formula & symmetry & theory & remark & result \\
\hline
Cs3SrPb2F9 & P-3m1 & DFT-r2SCAN & - & electron mass (in the ab plane) 2.0 m_e; electron mass (along c) 1.6 m_e \\
HfZrCu₂Ge₄ & P4mm, No. 99 & DFT-r2SCAN & metallic, and in good metals electrons carry most of the heat & bulk over shear modulus 1.64; longitudinal sound speed 5.17 km/s; transverse sound speed 3.00 km/s; mean sound speed 3.33 km/s; Debye temperature 390 K; minimum lattice thermal conductivity 0.97 W/(m K) \\
CaAu3In3 & Pmmn & DFT-r2SCAN & - & electrons per atom (filled shells, Au 5d) 9.7; band centre from the Fermi level (filled shells, Au 5d) -4.94 eV; electrons per atom (filled shells, In 5s) 1.3; band centre from the Fermi level (filled shells, In 5s) -5.58 eV; electrons per atom (filled shells, In 5p) 2.3; band centre from the Fermi level (filled shells, In 5p) -3.35 eV \\
Ti₂Cu₃Al & P6₃/mmc, No. 194 & DFT-r2SCAN & - & states at the Fermi level per eV per atom of its element (Ti 3d) 0.99; states at the Fermi level per eV per atom of its element (Cu 3d) 0.12; states at the Fermi level per eV per atom of its element (Al 3p) 0.35 \\
PbGdAgSe₃ & P2₁/m, No. 11 & r2SCAN+rVV10 & - & nearest neighbours (Ag–Se) 2.62 Å; nearest neighbours (Gd–Se) 2.87 Å; nearest neighbours (Pb–Se) 3.10 Å \\
Ca₃Mg₇Ag₄ & C2/m, No. 12 & DFT-r2SCAN & - & colour CIELAB (L*) 93; colour CIELAB (a*) -1; colour CIELAB (b*) 6; colour CIELAB (C*) 6 \\
CeGd4P5 & C2/m & DFT-r2SCAN & - & volume 24.0 Å³ per atom \\
V₆Ru₅Pt & Cmmm, No. 65 & DFT-r2SCAN & - & electrons per atom (filled shells, V 3d) 3.8; band centre from the Fermi level (filled shells, V 3d) -2.57 eV; electrons per atom (filled shells, Ru 4d) 7.3; band centre from the Fermi level (filled shells, Ru 4d) -3.49 eV; electrons per atom (filled shells, Pt 5d) 8.8; band centre from the Fermi level (filled shells, Pt 5d) -4.82 eV \\
ScHfIn₂ & P4/mmm, No. 123 & DFT-r2SCAN & - & mean Bader charge (Sc) 1.21 e; mean Bader charge (Hf) 0.80 e; mean Bader charge (In) -1.00 e \\
Sc₈Ag₂Zn & C2/m, No. 12 & DFT-r2SCAN & - & absorption of a small sphere in water (400 to 700 nm) 21 μm²/μm³; absorption of a small sphere in water (700 to 1350 nm) 5.7 μm²/μm³ \\
LaAu₆ & C2/c, No. 15 & DFT-r2SCAN & - & states at the Fermi level 0.35 per eV per atom \\
Sr2Cu5Zn5 & Pmmm & DFT-r2SCAN & - & nearest neighbours (Cu–Cu) 2.53 Å; nearest neighbours (Cu–Zn) 2.55 Å; nearest neighbours (Sr–Cu) 3.09 Å \\